First-principles data

Compound & System & Functional & Adsorbate net charge from Bader charge analysis [e] & Adsorption-induced work function change [eV] & Highest harmonic vibrational frequency of the adsorbate [1/cm] \\
\hline
Al(CH3)2Cl adsorbed on Al/Rh-terminated RhAl(110) precovered with 15.8 Al per nm² & 1.01 nm² cell & rev-vdW-DF2 & -0.37 & 0.30 & 2998 \\